We ran r2SCAN+rVV10 with HSE06 band edges on P63/mmc MoSe2(0001) on P63/mmc K3Sb(0001) and found that its valence offset (film less substrate) is -0.902 eV and its conduction offset (film less substrate) is -0.369 eV.

We ran r2SCAN+rVV10 with HSE06 band edges on P4/nmm SmSF(001) on F-43m ZnSe(110) (remark: 4f levels left out) and found that its valence offset (film less substrate) is -1.20 eV and its conduction offset (film less substrate) is -1.51 eV.

We ran r2SCAN+rVV10 with HSE06 band edges on the cadmium oxide (100)/trigonal silica(10-11) heterojunction, coincidence cell 2 and found that its valence offset (film less substrate) is 1.53 eV and its conduction offset (film less substrate) is -5.45 eV.

When the silicon disulfide (100)/magnesium fluoride (101) heterojunction is calculated with r2SCAN+rVV10 with HSE06 band edges, the valence offset (film less substrate) is 3.31 eV and the conduction offset (film less substrate) is -2.44 eV.

When the CaPdF6(01-12)/barium aluminate (0001) heterojunction, coincidence cell 2 is calculated with r2SCAN+rVV10 with HSE06 band edges, the valence offset (film less substrate) is -2.44 eV and the conduction offset (film less substrate) is -3.63 eV.

We ran r2SCAN+rVV10 with HSE06 band edges on the Mg3NF3(100)/hexagonal molybdenum ditelluride (0001) heterojunction and found that its valence offset (film less substrate) is -1.20 eV and its conduction offset (film less substrate) is 3.07 eV.

When the Gd3GaO6(110)/RbErS2(0001) heterojunction is calculated with r2SCAN+rVV10 with HSE06 band edges (remark: 4f levels left out), the valence offset (film less substrate) is -3.06 eV and the conduction offset (film less substrate) is -0.895 eV.

When the barium ditelluride (112)/neodymium oxytelluride (101) heterojunction is calculated with r2SCAN+rVV10 with HSE06 band edges (remark: 4f levels left out), the valence offset (film less substrate) is 0.537 eV and the conduction offset (film less substrate) is -0.556 eV.

We ran r2SCAN+rVV10 with HSE06 band edges on F-43m ScAuSn(110) on Fm-3m BaO(100) and found that its valence offset (film less substrate) is 2.64 eV and its conduction offset (film less substrate) is -0.433 eV.

When the SrZn2As2(10-11)/silver aluminum sulfide (110) heterojunction is calculated with r2SCAN+rVV10 with HSE06 band edges, the valence offset (film less substrate) is 2.04 eV and the conduction offset (film less substrate) is -0.0680 eV.

We ran r2SCAN+rVV10 with HSE06 band edges on the lead telluride (100)/yttrium orthosilicate (10-1) heterojunction and found that its valence offset (film less substrate) is 3.51 eV and its conduction offset (film less substrate) is -2.67 eV.

When P-3m1 La2O3(0001) on R-3m Ba3Nb2O8(0001) is calculated with r2SCAN+rVV10 with HSE06 band edges, the valence offset (film less substrate) is 0.909 eV and the conduction offset (film less substrate) is -0.00695 eV.

We ran r2SCAN+rVV10 with HSE06 band edges on Pna21 ZnGeN2(010) on Pnma Sr2Si(001) and found that its valence offset (film less substrate) is -1.95 eV and its conduction offset (film less substrate) is 0.522 eV.

When the barium metaniobate (001)/cesium oxide (10-14) heterojunction is calculated with r2SCAN+rVV10 with HSE06 band edges, the valence offset (film less substrate) is -3.12 eV and the conduction offset (film less substrate) is -1.05 eV.

We ran r2SCAN+rVV10 with HSE06 band edges on the strontium sulfide (100)/barium stannate (100) heterojunction, coincidence cell 2 and found that its valence offset (film less substrate) is 1.68 eV and its conduction offset (film less substrate) is 2.51 eV.

We ran r2SCAN+rVV10 with HSE06 band edges on the Ca4Bi2O(001)/germanium(111) heterojunction and found that its valence offset (film less substrate) is -0.476 eV and its conduction offset (film less substrate) is -0.224 eV.

We ran r2SCAN+rVV10 with HSE06 band edges on Pnma LaScO3(100) on F-43m CdTe(110) and found that its valence offset (film less substrate) is -2.45 eV and its conduction offset (film less substrate) is 2.10 eV.

When the barium tritelluride (001)/CZTS(001) heterojunction is calculated with r2SCAN+rVV10 with HSE06 band edges, the valence offset (film less substrate) is -0.306 eV and the conduction offset (film less substrate) is -0.253 eV.

When the cubic cesium lead bromide (100)/silicon(100) heterojunction is calculated with r2SCAN+rVV10 with HSE06 band edges, the valence offset (film less substrate) is -0.264 eV and the conduction offset (film less substrate) is -0.357 eV.

When Pnma LaScO3(100) on F-43m GaAs(110) is calculated with r2SCAN+rVV10 with HSE06 band edges, the valence offset (film less substrate) is -3.25 eV and the conduction offset (film less substrate) is 1.29 eV.

When the GST124(0001)/sodium arsenide (0001) heterojunction is calculated with r2SCAN+rVV10 with HSE06 band edges, the valence offset (film less substrate) is -0.0962 eV and the conduction offset (film less substrate) is -0.585 eV.

When the calcium sulfate (010)/Zr3GeO8(001) heterojunction is calculated with r2SCAN+rVV10 with HSE06 band edges, the valence offset (film less substrate) is -0.228 eV and the conduction offset (film less substrate) is 2.27 eV.

When the barium zinc oxysulfide (010)/copper indium sulfide (101) heterojunction is calculated with r2SCAN+rVV10 with HSE06 band edges, the valence offset (film less substrate) is -1.28 eV and the conduction offset (film less substrate) is 0.905 eV.

When Pna21 MgSiN2(010) on I4/mmm Li2CN2(101) is calculated with r2SCAN+rVV10 with HSE06 band edges, the valence offset (film less substrate) is -0.0462 eV and the conduction offset (film less substrate) is 0.624 eV.

When the SrN2O6(100)/molybdenum trioxide (100) heterojunction is calculated with r2SCAN+rVV10 with HSE06 band edges, the valence offset (film less substrate) is 0.416 eV and the conduction offset (film less substrate) is 2.99 eV.

When the RbLaO2(10-14)/strontium titanate (110) heterojunction, coincidence cell 2 is calculated with r2SCAN+rVV10 with HSE06 band edges, the valence offset (film less substrate) is 1.70 eV and the conduction offset (film less substrate) is 3.11 eV.

We ran r2SCAN+rVV10 with HSE06 band edges on the Ba2BiSbO6(0001)/hafnium disulfide (0001) heterojunction and found that its valence offset (film less substrate) is 1.53 eV and its conduction offset (film less substrate) is 2.39 eV.

We ran r2SCAN+rVV10 with HSE06 band edges on F-43m GaP(110) on R-3m GeSb2Te4(0001) and found that its valence offset (film less substrate) is -0.736 eV and its conduction offset (film less substrate) is 1.25 eV.

When Cmce P(010) on I-42d CuInSe2(101) is calculated with r2SCAN+rVV10 with HSE06 band edges, the valence offset (film less substrate) is 0.548 eV and the conduction offset (film less substrate) is 0.199 eV.

We ran r2SCAN+rVV10 with HSE06 band edges on the Bi2TeO6(010)/aluminum phosphide (100) heterojunction and found that its valence offset (film less substrate) is -2.12 eV and its conduction offset (film less substrate) is -1.42 eV.

When the gold(III) oxide (110)/cubic carbon(100) heterojunction is calculated with r2SCAN+rVV10 with HSE06 band edges, the valence offset (film less substrate) is -0.0320 eV and the conduction offset (film less substrate) is -2.84 eV.

We ran r2SCAN+rVV10 with HSE06 band edges on the potassium magnesium fluoride (100)/germanium(110) heterojunction, coincidence cell 3 and found that its valence offset (film less substrate) is -4.91 eV and its conduction offset (film less substrate) is 4.22 eV.